DFT results

According to r2SCAN+rVV10, a polar o-phase (Pca21) Hf0.5Zr0.5O2 (011) film with 8 layers of metal ions and vacuum on both sides (polar c axis, layer-by-layer Hf/Zr ordering, 2 adsorbed H2O per face per 37 Å² surface unit cell) (remark: not checked against measurements; it may have no barrier to the lower form; only metastable) has an effective co-ordination number of cation layer 7, counting inwards from the face with positive bound polarisation charge of 6.5 and an effective co-ordination number of cation layer 8, counting inwards from the face with positive bound polarisation charge of 6.3.

According to RPBE//r2SCAN+rVV10, initially bare Mo(100), after adsorbing 30.3 F per nm² (0.79 nm² cell) (remark: a rebuilt layer, which a real surface needn't reach; its electronic state is in doubt; r2SCAN+rVV10 missed its lab check on level shifts; r2SCAN+rVV10's magnetism here may be an artefact) has a Φ of 6.08 eV and a change in work function from the unmodified surface of 2.17 eV.

At the transition-state theory on HSE06-D3(BJ)//r2SCAN+rVV10 level, the reaction Si(nBu)(OH)3 → Si(nBu)(OH)2* + OH* (Si(nBu)(OH)3 = butyltrihydroxysilane) on a-HfO2 (6.7 OH/nm²) (surface cell area 1.19 nm², p = 10 Pa) (remark: r2SCAN+rVV10 missed its lab check on sticking probabilities; one patch of a glass that a learned potential made; other bonds change too; with estimated vibrations) shows a log10 of the rate constant from the adsorbed state in s⁻¹ at 250 °C of 5.5.

At the RPBE//r2SCAN+rVV10 level, the reaction Mg(CF3COO)2* + 2 H* (on O) → Mg vacancy holding 2 H + Mg(CF3COO)2(g) at a top Mg atom (originally bonded to 5 O) on pristine MgO(100) surface (surface area of 1.41 nm² per cell) (remark: not checked against measurements; a state may be metastable) shows an energy change on desorption of the etch product of 1.07 eV.